With HSE06, we obtain for Sc4BAs2 (I4/mmm, tetragonal) a density of states within about 0.2 eV of the Fermi level of 0.468 states/eV per atom. With PBEsol, we obtain for Sr2ScPt4Ga3 (P-4m2, tetragonal) a density of states within about 0.2 eV of the Fermi level of 0.484 states/eV per atom. Calculations on Ta3CrAl2C2 (P3m1) (+1% biaxial strain in the (0001) plane) with SOGGA yield a density of states within about 0.2 eV of the Fermi level of 0.421 states/eV per atom, an energy relative to the unstrained cell of 3.091 meV/atom and a mean in-plane stress, positive in tension of 3.650 GPa. Calculations on PdGe2 (C2/m, monoclinic) with SG4 yield a density of states within about 0.2 eV of the Fermi level of 0.343 states/eV per atom. With HSE06, we obtain for Ta6NiAl (Pm-3, cubic) a density of states within about 0.2 eV of the Fermi level of 1.061 states/eV per atom. Calculations on Cu3SbSe4 (I-42m) (-2.25% biaxial strain in the (110) plane) with LDA yield a density of states within about 0.2 eV of the Fermi level of 0.310 states/eV per atom. Calculations on HfAu5 (Cmmm, orthorhombic) with r2SCAN yield a density of states within about 0.2 eV of the Fermi level of 0.409 states/eV per atom. With PBEsol, we obtain for SnCd4S2Te3 (I4mm, tetragonal) (on the lattice of SnGe4S2Te3) a density of states within about 0.2 eV of the Fermi level of 0.212 states/eV per atom. With HSE06, we obtain for In2SbSe (R-3m, rhombohedral) a density of states within about 0.2 eV of the Fermi level of 0.298 states/eV per atom and a mean Fermi velocity of 9.777 10⁵ m/s. With r2SCAN+rVV10, we obtain for NbCoSe2 (P-4m2, tetragonal) (+1.2% biaxial strain in the (001) plane) a density of states within about 0.2 eV of the Fermi level of 0.504 states/eV per atom, a mean Fermi velocity of 2.451 10⁵ m/s, a spin polarisation near the Fermi level of 26.61 %, a largest spin moment on one atom of 1.407 μB, an orbital moment of the most magnetic element of 0.047 μB and an energy relative to the unstrained cell of 2.643 meV/atom. Calculations on ordered Sr0.25Ca0.75Cu (P3m1, trigonal) with MS-PBEl yield a density of states within about 0.2 eV of the Fermi level of 0.539 states/eV per atom. Calculations on HfZr2Ag (P4/mmm, tetragonal) with AM05 yield a density of states within about 0.2 eV of the Fermi level of 0.836 states/eV per atom and a mean Fermi velocity of 2.765 10⁵ m/s.